First-principles data

[DFT-r2SCAN] NaGa2 (space group I4/mmm): average volume per atom = 19.5 Å³ per atom